Task: estimate the PBEsol ΔSCF on HSE06 geometries result for a Hf atom (bonded to 6 O at 1.97 to 2.73 Å; 2.1 Å from the defect's centre; 4.8 Å into the amorphous HfO2 from the other interface) at an O vacancy (charge +1; spin moment 1 μB; 5.5 Å into the amorphous HfO2 from the interface) in a stack of amorphous SiO$_2$ capped with amorphous HfO$_2$ (remark: atoms' shifts narrowly missed their lab check; one small model of the interface; the frozen core made Hf's shifts 21% too large in test molecules).
Answer: Hf 4f binding energy shift due to initial-state effects, relative to the line averaged over the interior of the amorphous HfO$_2$ before the defect is introduced -0.14 eV and final-state term in ΔE$_B$(Hf 4f), taking the interior mean of the defect-free amorphous HfO$_2$ as zero -0.33 eV